{"formula": "Al4InBAs6", "sg": "P3m1, No. 156", "case": "Ti-for-In substitution, sublattice concentration 1/4", "xc": "DFT (PBEsol)", "remark": "doubtful: it includes the strain energy of another functional's geometry", "substitution energy [eV]": -0.31}
{"formula": "Ba5Sr4Mg", "sg": "P4/mmm", "case": "(101) surface, 12.9 Å film", "xc": "vdW-DF-cx", "remark": "doubtful", "density of states within about 0.2 eV of the Fermi level [states/eV per atom]": 1.302}
{"formula": "InGeO3 (10-10)", "sg": "P-31m, No. 162", "case": "9.2 Å thick layer", "xc": "DFT (r2SCAN)", "ionization potential [eV]": 5.81}
{"formula": "HfSTe", "sg": "P3m1", "case": "sheet, 1 layer", "xc": "HSE06+D3(BJ)", "calculated smallest direct gap [eV]": 1.223}
{"formula": "scandium bismuth oxide (ScBi3O6)", "sg": "P21/c, No. 14", "case": "(010) face, 9.2 Å thick layer", "xc": "DFT (r2SCAN)", "ionization potential [eV]": 5.55}
{"formula": "TiBi2", "case": "(101) film, about 9 Å thick", "xc": "DFT (r2SCAN)", "density of states within about 0.2 eV of the Fermi level [states/eV per atom]": 0.701}
{"formula": "cesium gold germanide (Cs3AuGe4)", "sg": "Pmmn, No. 59", "case": "(100) face, 17.8 Å thick layer", "xc": "DFT (PBEsol)", "ionization potential [eV]": 2.64}
{"formula": "gold indium telluride (AuInTe2)", "sg": "Pccm, No. 49", "xc": "GW (G0W0 from r²SCAN)", "calculated band gap [eV]": 1.37}
{"formula": "lanthanum rhodium gallium arsenide (La2Rh4GaAs3)", "sg": "C222, No. 21", "case": "Pt-for-Rh substitution (site 2 of 3), sublattice concentration 1/12", "xc": "hybrid DFT (HSE06)", "density of states within about 0.4 eV of the Fermi level [states/eV per atom]": 0.487}
{"formula": "titanium carbide (Ti8C5)", "sg": "R-3m, No. 166", "case": "Pt-for-Ti substitution (3-fold site), sublattice concentration 1/16", "xc": "DFT (r2SCAN)", "density of states within about 0.4 eV of the Fermi level [states/eV per atom]": 0.521}
{"formula": "2H-SiC", "sg": "P63mc", "case": "V substituting for Si, 1 in 18", "xc": "SCAN0", "calculated gap between filled and empty levels [eV]": 1.889, "net spin moment of the cell [μB]": 1, "largest spin moment on one atom [μB]": 1.054}
{"formula": "HgCu2SiS4", "sg": "Pmn21, No. 31", "case": "Sn-for-S substitution (site 1 of 3), sublattice concentration 1/16", "xc": "MS-PBEl", "remark": "doubtful: it includes the strain energy of another functional's geometry", "substitution energy [eV]": 1.94}
{"formula": "NiPd7B4", "sg": "Cm", "xc": "DFT (PBEsol)", "volume [Å³ per atom]": 12.1}
{"formula": "intermetallic NbW2Mo (010)", "sg": "Immm, No. 71", "case": "9.0 Å thick layer", "xc": "HISS", "calculated band gap [eV]": 0.00}
{"formula": "strontium chromium nitride (Sr2CrN3)", "sg": "P-1, No. 2", "case": "(001) face, 12.1 Å thick layer", "xc": "DFT (r2SCAN)", "ionization potential [eV]": 3.32}
{"formula": "scandium vanadium boride (ScVB4)", "sg": "P6/mmm, No. 191", "case": "(11-20) face, 4.5 Å thick layer", "xc": "DFT (PBEsol)", "work function [eV]": 4.59}
{"formula": "RuRh3", "sg": "Pm-3m", "case": "(311) surface, 9.1 Å film", "xc": "DFT (r2SCAN)", "mean distance to the nearest neighbour [Å]": 2.564, "distance between the film's outermost nuclei [Å]": 7.728, "shortest distance between two atoms [Å]": 2.482}
{"formula": "niobium tin selenide (NbSn2Se6)", "sg": "C2/m, No. 12", "xc": "HSE06+D3(BJ)", "density of states within about 0.4 eV of the Fermi level [states/eV per atom]": 0.172}
{"formula": "In2SrBa2As3P", "sg": "Cm, No. 8", "xc": "MACE-MPA-0+D3(BJ) (machine-learned potential)", "energy of formation [eV per atom]": -0.83}
{"formula": "calcium silver gold arsenide (Ca2AgAuAs2)", "case": "(11-20) slab, t ≈ 9 Å, outermost Ag atoms replaced with Li", "xc": "hybrid DFT (HSE06)", "calculated smallest direct gap [eV]": 1.083}
{"formula": "intermetallic Ag6Cu (11-20)", "sg": "R-3m, No. 166", "case": "5.7 Å thick layer", "xc": "HISS", "density of states within about 0.2 eV of the Fermi level [states/eV per atom]": 0.264}
{"formula": "intermetallic SrMgTiPt2", "sg": "I-4m2, No. 119", "xc": "r²SCAN+SOC", "remark": "doubtful: it includes the strain energy of another functional's geometry", "energy of formation [eV per atom]": -0.81}
{"formula": "CuThAsO (100)", "sg": "P4/nmm, No. 129", "case": "7.9 Å thick layer", "xc": "hybrid DFT (HSE06)", "calculated smallest direct gap [eV]": 0.633}
{"formula": "ordered TiW0.5Mo0.5Te4", "sg": "Pmm2, No. 25", "case": "Ta-for-Mo substitution, sublattice concentration 1/4", "xc": "BEEF-vdW", "density of states within about 0.4 eV of the Fermi level [states/eV per atom]": 0.734}
{"formula": "intermetallic Pd3InSn2 (100)", "sg": "Cmcm, No. 63", "case": "12.2 Å thick layer", "xc": "DFT (r2SCAN)", "surface energy [J/m²]": 1.09}
{"formula": "Sr3Pd4Sb4", "sg": "Immm", "case": "neutral Pd interstitial, 33-atom cell", "xc": "DFT (PBEsol)", "density of states within about 0.4 eV of the Fermi level [states/eV per atom]": 0.439}
{"formula": "Sr2PdO3", "sg": "Immm", "case": "(010) surface, 8.0 Å film", "xc": "DFT (PBEsol)", "ionization potential [eV]": 3.32}
{"formula": "lanthanum chromium carbide (La2Cr2C3)", "sg": "C2/m, No. 12", "case": "Mo-for-Cr substitution, sublattice concentration 1/8", "xc": "DFT (r2SCAN)", "lattice constant a [Å]": 10.45, "lattice constant b [Å]": 3.592, "lattice constant c [Å]": 5.929, "mean distance from the doped site to its 4 nearest neighbours [Å]": 2.055, "change in volume per atom [%]": 1.437}
{"formula": "Au3Ag", "sg": "P63/mmc", "case": "neutral Au vacancy, 24-atom cell, Ag-rich", "xc": "MACE-MPA-0 (machine-learned potential)", "defect formation energy [eV]": 0.57}
{"formula": "potassium technetium chloride (KTcCl3)", "sg": "Cc, No. 9", "case": "neutral interstitial Cl, supercell of 40 atoms", "xc": "DFT (PBEsol)", "calculated widest gap near the Fermi level [eV]": 1.393, "calculated gap between filled and empty levels [eV]": 0.000}
{"formula": "niobium tungsten vanadium carbide (Nb3WV2C6)", "sg": "Pm, No. 6", "case": "Mo-for-Nb substitution (site 3 of 3), sublattice concentration 1/6", "xc": "PET-MAD-S 1.6 (machine-learned potential)", "substitution energy [eV]": 1.56}
{"formula": "linzhiite (FeSi2)", "case": "Ru-for-Fe substitution, sublattice concentration 1/8", "xc": "TM", "substitution energy [eV]": 0.25}